Q: What does PBEsol on HSE06 geometries give for interstitial H (charge -1; 0.7 Å into the amorphous SiO2 from the interface at the Si face (0001) of 4H-SiC; nearest its centre are H at 0.0 Å, Si at 1.5 Å and H at 2.0 Å) in a stack of nitrided SiO2 film on the polar 4H-SiC surfaces (remark: atoms' shifts narrowly missed their lab check; one small model of the interface)?
A: The initial-state Si 2p binding-energy shift caused by the defect (mean over 2 atoms 3.3 Å from the defect's centre, the lower in value of 2 sorts there) is -0.41 eV, the initial-state Si 2p binding-energy shift caused by the defect (one atom 3.3 Å from the defect's centre, the higher in value of 2 sorts there) is -0.27 eV, the initial-state Si 2p binding-energy shift caused by the defect (one atom 3.4 Å from the defect's centre, the lower in value of 2 sorts there) is -0.49 eV, the initial-state Si 2p binding-energy shift caused by the defect (one atom 3.4 Å from the defect's centre, the higher in value of 2 sorts there) is -0.40 eV, the initial-state N 1s binding-energy shift caused by the defect (one atom 3.4 Å from the defect's centre) is -0.67 eV and the initial-state O 1s binding-energy shift caused by the defect (one atom 3.5 Å from the defect's centre) is -0.34 eV.